1. InGaZnO4 (P2/m), Li on Zn's site next to N on O's site, with its cations ordered, on the O site with 2 Ga + 2 Zn neighbours at a mean 2.03 Å, net spin 0 μB at charge 0 and 1 μB at charge -1, in a metastable form at charge 0: HISS (remark: one charge is never the lowest (negative U); a lower electronic state was found; such values missed their lab check) relaxation energy in charge state 0, from the equilibrium geometry of charge state -1 0.84 eV, Huang–Rhys factor in charge state 0, starting from the geometry of charge state -1 21, accepting-mode phonon energy ħΩ for charge state 0, along the 0/-1 configuration coordinate 33 meV, relaxation energy in charge state -1, from the equilibrium geometry of charge state 0 0.99 eV, Huang–Rhys factor in charge state -1, starting from the geometry of charge state 0 23, accepting-mode phonon energy ħΩ for charge state -1, along the 0/-1 configuration coordinate 37 meV
2. one Sn interstitial in organosilicate glass (SiCOH) with one CH3 per Si, charge 0, mean over cells' lowest sites: PBEsol on r²SCAN geometries (remark: not checked against measurements; the glass is a bond-switching model) insertion energy relative to bulk Sn 2.31 eV, formation energy with μ_Sn set to the energy of an isolated Sn atom -1.25 eV
3. amorphous oxide of In and Zn in the atomic ratio 1:3, O atom (bonded to 1 In and 3 Zn; 3.13 Å from the defect) at interstitial H (charge +1; as a hydroxyl; nearest metals Zn at 2.4 Å, Zn at 2.4 Å, Zn at 2.5 Å, Zn at 2.5 Å and In at 3.0 Å): LAK on r²SCAN geometries (remark: such values missed their lab check; a learned potential made the glass; includes a lasting rearrangement of the glass) C_Q (e²qQ/h) of ¹⁷O -1.46 MHz
4. isolated Au adatom on Zn(0001) at an A step (square microfacet): transition-state theory on RPBE with r²SCAN+rVV10's prefactor (remark: the same calculation in r2SCAN+rVV10 missed its lab check on barriers) intralayer hop rate per path on the terrace, 25 °C 9.9e+09 s⁻¹, intralayer hop rate per path on the terrace, 100 °C 2.6e+10 s⁻¹
5. decomposition of surface-bound AlH₃ to surface-bound AlH₂ and hydrogen adatom on Pt(111): harmonic transition-state theory on r²SCAN+rVV10//rev-vdW-DF2 (remark: the same calculation in rev-vdW-DF2 missed its lab check on barriers; a bond is so stretched that an adsorbate may be little more than its pieces) lg(k_rev/s⁻¹) at 300 °C, site-normalised, unit coverages 9.8
6. diamond cubic silicon (Fd3̄m), Zn substitutional adjacent to the Cr interstitial, charge -1, spin 5/2, about C3v symmetry, nucleus: Cr with 1 Zn at 2.48 Å and 9 Si at 2.51 to 2.78 Å, part of the defect and with the most spin: HSE (remark: transition-metal guests' couplings missed their lab check; the orbital term is left out, and may be large) ⁵³Cr A-tensor principal component of smallest magnitude 16.0 MHz, ⁵³Cr A-tensor principal component of second-largest magnitude 16.2 MHz, largest-magnitude principal HFCC Aii(⁵³Cr) 16.2 MHz, core-polarisation term in a_iso(⁵³Cr) 42.2 MHz
7. a free-standing (101) film of 5 cation layers cut from tetragonal (P42/nmc) Hf0.5Zr0.5O2, indexed on a 3.6 × 3.6 × 5.2 Å cell, Hf and Zr in alternate planes, with 3 H2O taken up on each face per 45 Å² cell: PBEsol on r²SCAN+rVV10 geometries (remark: not checked against measurements; it may have no barrier to the lower form; sensitive to the arrangement of H; only metastable) absolute vacuum-level difference between the two surfaces 0.06 eV
8. amorphous WO3, reaction W-O + NH3 → W-NH2 + H-O of one molecule with one W-O bond, at one 1.93 Å bond picked as typical, with the attacked W bonded to 6 O, and the leaving O to 2 W at an angle of 109° to the bond: PBE0-D3(BJ) on r²SCAN+rVV10 geometries (remark: barely checked against measurements; a learned potential made the glass; its cells are open ones, with large voids; probably about 0.2 eV too low, to judge by coupled cluster on molecules; the search is unsure in glasses with a metal; the attacked bond doesn't fully break) barrier height ΔE‡ relative to the infinitely separated molecule and glass 0.66 eV, reaction barrier measured from the molecule's most stable state beside the bond 1.42 eV
9. pristine (010) facet of β-phase Ga₂O₃, F atom (in C4F5; bonded to C; F-C 1.39 Å; one of 4 alike) of reacted hexafluorobutadiene (split into F (on Ga) and C4F5 (on Ga and O)), coverage 0.73 per nm²: r²SCAN ΔSCF on r²SCAN+rVV10 geometries (remark: its lab check passed, but had no case like this; the surface is metastable, as it has a lower form; other products may be lower) F 1s BE (vs. E_vac of the adsorbate-free surface, one-point calibration to experiment) 691.83 eV
10. complex-formation step [Ru(H₂PO₄)₂(H₂O)₄]⁺ + H₂PO₄⁻ → [Ru(H₂PO₄)₃(H₂O)₃] + H₂O in aqueous medium, ligand, in any protonation state: phosphate: ωB97M-V/SMD//B3LYP-D4 with 12 explicit outer waters (remark: this method missed its lab check; the method's mean absolute error on like measurements is 2.5 log units) log10 of the stability constant at 25 °C -1.8, standard reaction Gibbs energy at 25 °C 10.3 kJ mol⁻¹
11. HF-mediated Si–O bond scission in the SiO₂ model cluster Si(OSiH₃)F₂-OSiH₃ in water, 2 further explicit waters, etchant at 1 mol/L, associative path: PBE0-D3(BJ)/SMD//B3LYP-D4 (remark: this method missed its lab check) Gibbs free energy of TS3 (Si-O bond cleavage) relative to the separated reactants at 25 °C 45.8 kJ mol⁻¹, relative free energy of the product complex (PC) at 25 °C, with the sum of the isolated reactants set to zero 34.0 kJ mol⁻¹
12. HfO₂(1̄11) (monoclinic, fluorinated, F coverage 18.3 nm⁻²), surface Hf atom (bonded to 3 O and 4 F, and to Cl of the adsorbate; 2.1 Å below the adsorbate-free surface's top heavy atom) beside intact adsorbed AlMe2Cl, coverage 0.76 per nm²: PBEsol ΔSCF on r²SCAN+rVV10 geometries (remark: its lab check passed, but had no case like this; the surface is metastable, as it has a lower form; a bond of the surface opens; less sure, as electrons probably drifted into a level that the hole pulls down; less sure for a transition metal in a compound) ΔBE(Hf 4f7/2) vs. the substrate peak 0.99 eV
13. the reaction O2* → 2 O* on Rh(211) precovered with 1.7 acac per nm², 1.78 nm² cell, acac: acetylacetonate: optB88-vdW//rev-vdW-DF2 (remark: the same calculation in rev-vdW-DF2 missed its lab check on clean surfaces' barriers; an adsorbed state may be short-lived) transition-state energy relative to the adsorbed reactant 0.16 eV
14. trimolybdenum silicide (Pm3̄n), Ru on the Mo site, rich limits set by the pure elements or spontaneous vacancies, ignoring other compounds: optB86b-vdW on r²SCAN geometries (remark: not checked against measurements) heat of solution of bulk ruthenium at the Mo-rich limit 0.55 eV, heat of solution of bulk ruthenium at the Si-rich limit 0.15 eV
15. monoclinic zirconia (P2₁/c), Al on the Zr site adjacent to C on the O site, charge +1, at a 3-fold site of O, C1 symmetry, local vibrational mode: the only one, an asymmetric O-C-Al stretch: HSE06 at r²SCAN's lattice (remark: its lab check passed, but had no case like this) harmonic frequency 1016 cm⁻¹
16. protonolysis reaction Ta(CH₃)₃Cl₂(g) + PH₃(g) → Ta(CH₃)₃(PH₂)Cl(g) + HCl(g): ωB97M-V//ωB97X-D3(BJ) (remark: this method missed its lab check on activation energies; the saddle lies below the separated products) activation enthalpy ΔH‡ at 298 K for the singlet pathway from isolated reactants 139.8 kJ mol⁻¹